{"compound": "monoclinic HfO2", "space_group": "No. 14", "system": "carbon replacing hafnium, charge -4, C relaxed off the site, like an interstitial beside a vacancy", "method": "PBEsol", "5th shortest C···O contact distance among O atoms adjacent to C or to its initial position [Å]": 3.45, "C–O stretching force constant for the 5th nearest O among the neighbors of C and of its initial site [eV/Å²]": -0.5, "6th shortest C···O contact distance among O atoms adjacent to C or to its initial position [Å]": 4.15, "C–O stretching force constant for the 6th nearest O among the neighbors of C and of its initial site [eV/Å²]": 0.0, "7th shortest C···O contact distance among O atoms adjacent to C or to its initial position [Å]": 4.46, "C–O stretching force constant for the 7th nearest O among the neighbors of C and of its initial site [eV/Å²]": -0.1}